DFT results

one Cs atom on free-standing monolayer 1H-MoS2 with a 21.8° tilt boundary of pentagons and heptagons, with S-S bonds was studied in r2SCAN+rVV10 (remark: this method missed its lab check), where its binding energy (at its deepest site, against the free atom, positive if bound) equals 3.40 eV, its energy relative to the free atom (at the transition state for passing through) equals 6.74 eV, its energy relative to bulk Cs (at its deepest site) equals -2.62 eV, its energy relative to bulk Cs (at the transition state for passing through) equals 7.52 eV, its energy relative to an adatom on the pristine sheet (at its deepest site) equals -1.22 eV and its energy relative to an adatom on the pristine sheet (at the transition state for passing through) equals 8.92 eV.